{"formula": "reaction Rh(C2H4)2(acac)* → Rh(C2H4)2* + acac* on Rh(111) precovered with 10.2 Si per nm²", "case": "1.57 nm² cell, acac: acetylacetonate", "xc": "r2SCAN+rVV10//rev-vdW-DF2", "remark": "the same calculation in rev-vdW-DF2 missed its lab check on clean surfaces' barriers; the surface itself rearranges; a bond is so stretched that an adsorbate may be little more than its pieces; an adsorbed state may be short-lived; the saddle has no imaginary mode on a rigid slab; the slab's lower magnetic state isn't used", "forward barrier Ea,fwd, referenced to the adsorbed reactant [eV]": 0.15}
{"formula": "the reaction Ru(Me-amd)2(CO)2* → Ru(Me-amd)(CO)2* + Me-amd* on Ru(10-15) precovered with 1.8 Me-amd per nm²", "case": "1.69 nm² cell, Me-amd: N,N'-dimethylacetamidinate", "xc": "r2SCAN+rVV10//rev-vdW-DF2", "remark": "the same calculation in rev-vdW-DF2 missed its lab check on clean surfaces' barriers; the barrier may be far too high, as the path may not begin at the reactant's lowest pose", "forward barrier Ea,fwd, referenced to the adsorbed reactant [eV]": 0.51, "transition-state level on the energy profile, with the gas-phase reactant as zero [eV]": -4.30}
{"formula": "the reaction OC(O)CCO* → CC(O)O* + CO* on Ir(100)", "xc": "RPBE//rev-vdW-DF2", "forward barrier Ea,fwd, referenced to the adsorbed reactant [eV]": 0.48}
{"formula": "dissociation of adsorbed CH₃CH(CH₃)OH into adsorbed CH₃CH(CH₂)OH and H on Mo(110) with 2.3 preadsorbed Cp ligands per nm²", "case": "lateral cell area: 1.75 nm²", "xc": "RPBE//rev-vdW-DF2", "remark": "the reactant is unbound in this method, so this means little", "forward barrier Ea,fwd, referenced to the adsorbed reactant [eV]": 0.88}